First-principles data

At the PBEsol ΔSCF on r2SCAN+rVV10 geometries level, an F atom (bonded to Si of the surface; F-surface Si 1.61 Å) of reacted MoF6 (split into F3Mo (on N) and 3 × F (on Si)) on adsorbate-free β-Si3N4(0001) (coverage 0.67 per nm²) (remark: not checked against measurements; the surface is metastable, as it has a lower form; other products may be lower) shows a chemical shift ΔE_b of the fluorine 1s binding energy relative to fluorine bonded to molybdenum in MoF6 vapour of -1.13 eV. According to r2SCAN ΔSCF on r2SCAN+rVV10 geometries, an F atom (bonded to Sn of the surface) of reacted MoF6 (split into F5Mo (on O and Sn) and F (on Sn)) on clean rutile SnO2(110) (coverage 0.78 per nm²) (remark: not checked against measurements; other products may be lower) has a chemical shift ΔE_b of the fluorine 1s binding energy relative to fluorine bonded to molybdenum in MoF6 vapour of -3.41 eV, a F 1s binding-energy shift excluding final-state relaxation, relative to F bound to Mo in gaseous MoF6 of -2.60 eV and a F 1s core-level shift minus its initial-state part, relative to F bonded to Mo in gas-phase MoF6 of -0.81 eV. According to r2SCAN ΔSCF on r2SCAN+rVV10 geometries, an F atom (bonded to C, and to Ti of the surface; one of 2 alike) of intact adsorbed hexafluorobutadiene on bare (100) face of TiN (coverage 0.86 per nm²) (remark: not checked against measurements; partly dissociated, with a bond stretched by over 18%; at best metastable, as a reacted form is lower) has a core-level F 1s binding-energy shift (relative to F bonded to C in gaseous C4F6, which has several such atoms, after adding the adsorbate-free surface's work function) of -6.58 eV, an initial-state part of the F 1s shift (relative to F bonded to C in gaseous C4F6, which has several such atoms, after adding the adsorbate-free surface's work function) of -3.10 eV and a final-state (screening) part of the F 1s shift (relative to F bonded to C in gaseous C4F6, which has several such atoms, after adding the adsorbate-free surface's work function) of -3.48 eV. According to r2SCAN ΔSCF on r2SCAN+rVV10 geometries, an F atom (bonded to Hf of the surface; accepting an H bond from O) of reacted F2 (split into 2 × F (on Hf)) on hydroxylated (001) surface of monoclinic HfO2 with 7.6 bridging OH groups per nm² (coverage 0.95 per nm²) (remark: not checked against measurements; other products may be lower) has a F 1s binding energy minus that of F bonded to F in gaseous F2 of -7.43 eV, an initial-state term of ΔE_B(F 1s) relative to F bonded to F in gaseous F2 of -4.54 eV and a core-hole relaxation part of ΔE_B(F 1s) w.r.t. F bound to a neighbouring F in gas-phase F2 of -2.89 eV.